DFT results

We ran r2SCAN+U+rVV10 on monoclinic Fe₂TeO₆ (P2₁) and found that its computed least direct gap is 1.96 eV.
When orthorhombic V₂BrCl₃ (Pmmn) is calculated with r2SCAN+rVV10, the computed least direct gap is 2.05 eV.
We ran r2SCAN+rVV10 on Pb3O4 (Pbam) and found that its computed least direct gap is 1.91 eV.
We ran HSE06 on cubic TaAgKr₂Cl₆ (Fm-3m) and found that its computed least direct gap is 3.97 eV.